Calculated properties

[HSE06 hybrid DFT] TiMoVO6(100) surface in P4_2nm, tetragonal, 9.4 Å thick (remark: doubtful: this k-mesh is coarse for a metal): ionisation energy = 5.91 eV
[DFT-LDA] Ag6Al(0001) surface in R-3, rhombohedral, 9.3 Å thick (remark: doubtful: it includes the strain energy of another functional's geometry): surface formation energy = 1.33 J/m²
[PET-MAD-S 1.6 (machine-learned potential)] CsClF6(11-20) surface in R-3m, rhombohedral, 11.4 Å thick: surface formation energy = 0.13 J/m²
[GGA-PBEsol] SrCa3Zn2 in P4/mmm, (101) surface, 14.3 Å film (remark: doubtful): mean density of states in a window of roughly ±0.2 eV centred on EF = 1.014 states/eV per atom
[DFT-LDA] CaC2-type yttrium dicarbide, La_Y, site fraction 1/8 (remark: doubtful: it includes the strain energy of another functional's geometry): energy of substitution = 0.63 eV
[r2SCAN meta-GGA] Ba2ZnSi3 in Fmmm, Al substituting for Zn, 1 in 4: energy of substitution = 0.29 eV
[r²SCAN+SOC] Pd2Au3CuSn6 in P-3m1, (10-10) surface, 7.2 Å film: E_vac − EF = 4.30 eV
[HISS] BaMgAu2Zn, slab cut parallel to the (100) plane, approx. thickness 9 Å, Ag instead of the outermost Au: calculated band-gap energy = 0.00 eV
[LAK] TiNb2WAl12 in Cmm2: mean density of states in a window of roughly ±0.4 eV centred on EF = 0.177 states/eV per atom
[SevenNet-l3i5 (machine-learned potential)] Hg2Zn2STe3(010) surface in Cm, monoclinic, 4.3 Å thick: surface formation energy = 0.07 J/m²
[DFT-LDA] CoAuAgSn2(11-20) surface in P3m1, trigonal, 4.3 Å thick (remark: doubtful): spin polarisation near the Fermi level = -18.28 %
[r2SCAN meta-GGA] Y6UO12 in R-3, rhombohedral, neutral Li_i, 38-atom host supercell: total spin moment per cell = 1 μ_B, maximum spin magnetic moment on a single atom = 0.455 μ_B
[SevenNet-0 (machine-learned potential)] SrCu2AsSb in P4/nmm: volume per atom = 20.8 Å3/atom
[GGA-PBEsol] Nb3V3Pt2 in R32, rhombohedral: lowest zone-center optical phonon frequency (negative if imaginary) = 76.78 cm-1
[SevenNet-l3i5 (machine-learned potential)] CuAl6(101) surface in I4/mmm, tetragonal, 8.4 Å thick: surface formation energy = 0.84 J/m²
[rev-vdW-DF2] RuWO5(100) surface in Pmma, orthorhombic, 5.8 Å thick: E_vac − EF = 5.05 eV